Task: estimate the r2SCAN meta-GGA result for fluorine diffusing interstitially in TaC [Fm-3m] (host C pushed off its site and replaced by F in the relaxed initial state) (remark: not checked against measurements).
Answer: activation barrier for 3D migration neglecting zero-point vibrational energy 1.22 eV and zero-point-corrected energy barrier to three-dimensional migration 1.23 eV

Q: What does RPBE//rev-vdW-DF2 give for the elementary step SiI4* → SiI3* + I* on the Si-terminated (210) surface of TiSi (cell with b < c < a) (remark: it probably has a faster way to split)?
A: The transition-state energy relative to the gas-phase reactant is -0.73 eV.

Task: estimate the r2SCAN+rVV10 result for an N atom (bonded to 2 N, and to Ir of the surface) of intact adsorbed benzotriazole on Ir(111)-(2×2) with 0.25 ML of O in fcc sites (surface coverage 0.98 nm⁻²).
Answer: shortest N–N bond length 1.30 Å, max. N-N bond distance 1.35 Å, distance from adsorbate N to the bonded surface Ir atom 2.04 Å and Δz above the uppermost heavy atom of the adsorbate-free surface 0.9 Å

Task: estimate the ωB97M-V/C-PCM//B3LYP-D4 result for the aqueous cleavage of the Y-O bond of YCl2(H2O)-OY(OH)2(H2O) (a cluster model of Y2O3) by acid hydrolysis with H3O⁺ (3 further explicit waters, etchant at 1 mol/L, hydrolysis) (remark: this method missed its lab check; the change with temperature is unreliable; the metal has fewer neighbors than in many solids, so may react far more easily than its film; the metal may hold too few waters; ωB97M-V's barriers on metals are below measured ones; forms with a further bridge, which can be much lower, were left out).
Answer: log10 of the reaction rate per bond in 1/s from the Eyring equation at 80 °C with 1 M etchant 0.5 and log10 of the reaction rate per bond in 1/s from the Eyring equation at 160 °C with 1 M etchant 2.5

Q: What does RPBE give for an ordered alloy with germanium at a site fraction x = 1/16 on the silicon sublattice of Si [Fd-3m] (electrically neutral F-43m cell of Si15Ge, shear loading along [11-2] on (111), fully relaxed apart from the imposed shear)?
A: The τ_true(γ = 1.4%) is 0.74 GPa, the τ_true(γ = 3.5%) is 1.81 GPa, the τ_true(γ = 7%) is 3.42 GPa, the τ_true(γ = 10.5%) is 4.78 GPa, the τ_true(γ = 14%) is 5.84 GPa and the τ_true(γ = 17.5%) is 6.60 GPa.

Q: What does HSE06-D3(BJ)//r2SCAN+rVV10 give for the reaction La* + 3 F* + Si(CH3)3(OCH3)(g) → La vacancy + LaF2(OCH3)(g) + SiF(CH3)3(g) at a top La atom (originally bonded to 9 F) on LaF3(0001) (1.33 nm² cell) (remark: r2SCAN+rVV10 missed its lab check on which materials etch)?
A: The overall reaction energy per atom removed is 5.96 eV.

Q: What does r2SCAN+rVV10 give for the etch step (*O)3SiCl + HCl(g) + H2O(g) → (*O)2SiCl2 + *OH + H2O(g) (HCl breaking the Si-O back bond, with H2O as the proton's relay) on amorphous SiO2 slab terminated with OH at an areal density of 4.1 nm⁻² (Si site with initial Si-O bond lengths of 1.60, 1.62 and 1.64 Å and Si-Cl of 2.04 Å, cleavage of the 1.64 Å bond, 1.45 nm² surface cell) (remark: one patch of a glass that a learned potential made; one site of one small amorphous model; the reference surface relaxed to a lower form; the surface is metastable, as it has a lower form; charges from the smooth valence density)?
A: The Bader charge of the reacting Si atom at the transition state is 3.11 e and the Bader charge of the reacting Cl atom at the transition state is -0.72 e.

Task: estimate the r2SCAN-D4//ωB97X-D3(BJ) result for the gas-phase dissociative ionization e⁻ + TeH(iPr) → TeH + iPr⁺ + 2 e⁻ (remark: not checked against measurements).
Answer: thermochemical threshold Eth(0 K) 9.25 eV

Q: What does r2SCAN meta-GGA give for Si substituting for Al at the coincidence interface of RuAl(110) with Ta-terminated WC-type TaN(0001) (substituting on the most open Al site, one solute atom per 1.51 nm², matched at 6:10 surface cells, rotated by 24.7°, TaN strained by 1.6% and -0.5%) (remark: not checked against measurements; an idealized interface, with no sites tried inside the TaN)?
A: The energy change on moving the solute from a substitutional site in bulk RuAl to the segregation site is 0.24 eV.

Q: What does transition-state theory on ωB97M-V//r2SCAN+rVV10 give for the etch step HF(g) → F (on 1 W) + H (on 1 O) (HF splitting its H-F bond, starting over W and O) on bare monoclinic WO3(001) (1.08 nm² cell) (remark: not checked against measurements)?
A: The log10 of the rate of passing over the activation barrier in s⁻¹ per available site, gas reactant at 1 Torr, 250 °C is 3.9, the log10 of the rate of passing over the activation barrier in s⁻¹ per available site, gas reactant at 1 Torr, 600 °C is 3.3, the log10(k/s⁻¹) from the adsorbed state at 25 °C is 4.2, the log10(k/s⁻¹) from the adsorbed state at 250 °C is 7.9 and the log10(k/s⁻¹) from the adsorbed state at 600 °C is 9.9.

Task: estimate the r2SCAN+rVV10 result for a C atom (in C10H30N5Ta; bonded to 3 H and N; one of 10 alike) of reacted Ta(NMe2)5 (split into C8H24N4Ta (on Ga and O) and C2H6N (on Ga)) on clean amorphous InGaZnO4 (surface coverage 0.86 nm⁻²) (remark: one small patch, and a learned potential made the glass; other products may be lower).
Answer: shortest C–H bond length 1.09 Å, length of the longest carbon–hydrogen bond 1.10 Å, bond length d(C-N) 1.46 Å and Δz above the uppermost heavy atom of the adsorbate-free surface 1.1 Å

Q: What does DFT (PBEsol) give for randomly distributed Ti_Si substitutional defects in TiSi2 [Fddd] (defect-to-lattice-site ratio 6.2:100, corresponding to 9% of the silicon positions)?
A: The minimum interatomic distance r_min for Ti-Ti pairs is 2.55 Å, the shortest Ti–Si distance is 2.47 Å and the minimum interatomic distance r_min for Si-Si pairs is 2.41 Å.

Task: estimate the DFT (PBEsol) result for the band of the wag of NH2 bonded to two Si (one mode per cell) at the reacting site before the step N-MoF5* + N2H4 → N-MoF4(NHNH2)* + HF (earlier: MoF6 binds at N-H and loses F as HF; one surface proton had also moved) on β-Si3N4(0001) with NH2 and NH coverages of 6.0 and 6.0 nm⁻² (in-plane cell area of 1.5 nm²) (remark: such values missed their lab check in r2SCAN+rVV10).
Answer: harmonic normal-mode frequency 1255 cm^-1

Task: estimate the r2SCAN meta-GGA result for an O atom (bonded to 3 Ga; 3.22 Å from the defect) at an O vacancy (charge +2; the missing O was bonded to 3 Ga; nearest metals Ga at 1.9 Å, Ga at 2.0 Å, Ga at 2.1 Å, Ga at 2.7 Å and Ga at 2.9 Å) in amorphous Ga2O3 (remark: such values missed their lab check; a learned potential made the glass; the sign means little, as η is near 1).
Answer: oxygen-17 quadrupolar coupling C_Q 4.88 MHz and electric field gradient asymmetry parameter 0.92

Task: estimate the r2SCAN+rVV10 result for one Ni atom on free-standing monolayer 1H-MoS2 with one S vacancy in the upper face, at 6% biaxial tension (where it lands from below).
Answer: net atomic charge of Ni from Bader analysis 0.26 e, Hirshfeld magnetic moment of Ni 0.08 μ_B, net magnetic moment (spin) 2 μ_B, closest Ni–S distance 2.08 Å and closest Ni–Mo distance 2.58 Å

Q: What does r2SCAN-D4//ωB97X-D3(BJ) give for the electron-induced heterolytic cleavage WF2Cl → WFCl⁺ + F⁻ in the gas phase (remark: not checked against measurements)?
A: The thermochemical threshold Eth(0 K) is 10.52 eV.